With evGW0@PBEsol, we obtain for Li8TeSe3O16 in P2 a calculated band gap of 5.36 eV.